Calculated properties

Cr$_{2}$Ru [Fd$\bar{3}$m, no. 227]
functional: r2SCAN meta-GGA
theoretical density: 9.40 g/cm³
ΔE vs. competing phases: 218 meV atom⁻¹
cohesive energy: 4.21 eV atom⁻¹
density of states at the Fermi level: 0.77 per eV per atom

RuNb$_{8}$Mo$_{3}$O$_{32}$ [P1, no. 1]
functional: r2SCAN meta-GGA
theoretical density: 4.42 g/cm³
ΔE vs. competing phases: 41 meV atom⁻¹
cohesive energy: 6.21 eV atom⁻¹

CoNi$_{3}$Si$_{4}$ [P2$_{1}$/m, no. 11], beryllium interstitial defect (Be$_{i}$)
functional: r2SCAN meta-GGA
interstitial beryllium binding energy: -0.51 eV
relaxation volume Ω$_{rel}$ of an interstitial beryllium atom: 7.2 Å3
difference in total cell magnetic moment (with minus without one interstitial Be atom): 0.00 Bohr magnetons

CaGaAlSe$_{4}$ (110) [Ama2, no. 40]
functional: r²SCAN+rVV10
surface energy per unit area: 0.3 J m⁻²

Sr$_{3}$P$_{2}$ [I$\bar{4}$2d, no. 122]
functional: r²SCAN+rVV10
atomic volume: 30 Å^3/atom

NbO [Pm$\bar{3}$m, no. 221]
functional: r2SCAN meta-GGA
elongation of the equilibrium crystal habit: 1
particle flatness (Wulff model): 1
fractional area of the dominant set of symmetry-equivalent faces on the Wulff polyhedron: 64.7 %
average surface energy γ$_{avg}$ of the Wulff particle: 1.81 J m⁻²
energy of formation for a particle 5 nanometres in size: -2.029 eV atom⁻¹
sphericity of the equilibrium crystal shape: 0.90

Sr$_{2}$Zn$_{2}$As$_{3}$ [C2/m, no. 12]
functional: HSE06 hybrid DFT
calculated minimum vertical gap between the valence and conduction bands: 0.71 eV
calculated band-gap energy (incl. SOC): 0.65 eV

Mg2WN3 [C2/c]
functional: r2SCAN meta-GGA
elongation of the equilibrium crystal habit: 1.13
particle flatness (Wulff model): 1.57
fractional area of the dominant set of symmetry-equivalent faces on the Wulff polyhedron: 41 %
average surface energy γ$_{avg}$ of the Wulff particle: 1.205 J m⁻²
energy of formation for a particle 5 nanometres in size: -0.815 eV atom⁻¹
sphericity of the equilibrium crystal shape: 0.86